First-principles data

1. Ba2TiNbS6 in P-3m1, (10-10) surface, 5.8 Å film: DFT-LDA surface energy σ 0.40 J m-2
2. ordered Mg0.5Zn0.5O(10-10) surface in R-3m, film 4.4 angstroms in thickness: MACE-MPA-0 (machine-learned potential) surface energy σ 1.77 J m-2
3. cubic VFeSb(110) surface, film 10.1 angstroms in thickness: r²SCAN (remark: doubtful: it includes the strain energy of another functional's geometry) surface energy σ 2.07 J m-2
4. cubic ZrC(110) surface, film 11.6 angstroms in thickness: r²SCAN surface energy σ 3.46 J m-2; vs observed: ZrC (Fm-3m): mean surface energy = 0.9 J/m²
5. Mn3FeTe4(10-10) surface in P-3m1, film 10.6 angstroms in thickness: optB88-vdW (remark: doubtful: it includes the strain energy of another functional's geometry) surface energy σ 0.61 J m-2
6. SnGe2Te3 in Cm, (010) surface, 6.4 Å film: GGA-PBEsol surface energy σ 0.43 J m-2
7. ordered Hg0.2Zn0.8S(11-20) surface in R3m, film 7.7 angstroms in thickness: PBEsol+D3(BJ) (remark: doubtful: it includes the strain energy of another functional's geometry) surface energy σ 0.74 J m-2
8. β-NaS(11-20) surface, film 11.1 angstroms in thickness: GGA-PBE (remark: doubtful: it includes the strain energy of another functional's geometry) surface energy σ 0.43 J m-2
9. V3S4 in P63/m, (0001) surface, 4.8 Å film: GGA-PBEsol surface energy σ 1.13 J m-2
10. HgCdSTe in P3m1, (11-20) surface, 6.5 Å film: WC (remark: doubtful: it includes the strain energy of another functional's geometry) surface energy σ 0.25 J m-2
11. FeCoB2 in Pmc21, (010) surface, 7.8 Å film: GGA-PBEsol surface energy σ 3.49 J m-2
12. ordered PtGe0.5Si0.5(010) surface in Pmc2_1, film 12.2 angstroms in thickness: PET-OMat-S (machine-learned potential) surface energy σ 1.48 J m-2
13. HfTiN2 in P4/mmm, (110) surface, 6.6 Å film: GGA-PBE (remark: doubtful: it includes the strain energy of another functional's geometry) surface energy σ 1.33 J m-2
14. anatase-type ZrO2(001) surface in I4_1/amd, film 8.1 angstroms in thickness: rigid-ion Morse (force field) surface energy σ 1.69 J m-2; vs observed: ZrO2 (monoclinic, P21/c): mean surface energy = 1.9 J/m² (surface enthalpy, derived from calorimetric data)
15. ordered GeTe0.5Se0.5(11-20) surface in R3m, film 10.1 angstroms in thickness: PET-OMat-S (machine-learned potential) surface energy σ 0.31 J m-2
16. Na2MgCl4(100) surface in Pbam, film 13.7 angstroms in thickness: PET-MAD-S 1.6 (machine-learned potential) surface energy σ 0.38 J m-2
17. gupeiite (Fe3Si), (110) facet, film 7.8 angstroms in thickness: DFT-LDA (remark: doubtful: it includes the strain energy of another functional's geometry) surface energy σ 2.88 J m-2
18. stishovite (SiO2) in P42/mnm, (100) surface, 8.5 Å film: GGA-PBEsol (remark: doubtful: it includes the strain energy of another functional's geometry) surface energy σ 1.29 J m-2; vs observed: SiO2 (phase not stated): mean surface energy = 0.287 J/m²
19. CoFe(100) surface in Cmmm, film 7.0 angstroms in thickness: MEAM (force field) surface energy σ 2.45 J m-2
20. W2MoSi6(110) surface in Fmmm, film 5.9 angstroms in thickness: GGA-PBE surface energy σ 2.38 J m-2
21. BaCO3(001) surface in Pnma, film 4.4 angstroms in thickness: PET-OMat-S+D3(BJ) (machine-learned potential) surface energy σ 0.57 J m-2
22. MgLa2TiO6 in P21/c, (010) surface, 8.4 Å film: GGA-PBEsol surface energy σ 1.17 J m-2
23. Ge3C in P3m1, (11-20) surface, 5.4 Å film: r²SCAN (remark: doubtful: it includes the strain energy of another functional's geometry) surface energy σ 0.72 J m-2
24. ordered Ta0.5Nb0.5N(100) surface in Imm2, film 8.9 angstroms in thickness: MACE-MPA-0 (machine-learned potential) surface energy σ 2.57 J m-2